Calculated properties

manganese sulfide (R-3m) by DFT-PBEsol → lattice constant a 3.576 Å, lattice constant c 8.654 Å
NbMnC (Pnc2), B substituting for C (next to 2 Mn and 4 Nb), 1 in 8 by DFT-r2SCAN → density of states within about 0.4 eV of the Fermi level 0.512 states/eV per atom, spin polarisation near the Fermi level 4.76 %, net spin moment of the cell 16.18 μB, largest spin moment on one atom 2.490 μB
MnZn (Pm-3m), neutral Mn_Zn center, Mn-rich limit, 32-atom supercell by WC (remark: doubtful: it includes the strain energy of another functional's geometry) → formation energy 0.5 eV
(0001) dhcp aluminum surface (P63/mmc), 4.6-Å-thick slab by DFT-r2SCAN → density of states within about 0.2 eV of the Fermi level 0.559 states/eV per atom